[r2SCAN+rVV10] ZnInGaTe3S [P1], (001) surface, ending in half a plane of Ga over 2 Te and, on the other side, ending in half a plane of Ga over Te: average surface energy of the two slab faces = 0.63 J/m², mean tensile surface stress τ (in-plane average) = 0.6 N/m
[r2SCAN] 9R-barium ruthenate, (10-14)-oriented surface, top layer Ru, then 2 O and, on the other side, top layer 2 O, then Ba: average surface energy of the two slab faces = 0.99 J/m², mean tensile surface stress τ (in-plane average) = 0.2 N/m
[r2SCAN] tetragonal Ti2NbBi [P4/mmm], (001)-oriented surface, top layer Ti, then Nb and, on the other side, top layer Bi, then Ti: average surface energy of the two slab faces = 1.16 J/m², mean tensile surface stress τ (in-plane average) = 3.3 N/m
[r2SCAN] hexagonal TaNbGaC [P63mc], (10-11)-oriented surface, top layer C, then Ga and Ta and, on the other side, top layer Ga, then Nb: average surface energy of the two slab faces = 2.34 J/m², mean tensile surface stress τ (in-plane average) = 1.4 N/m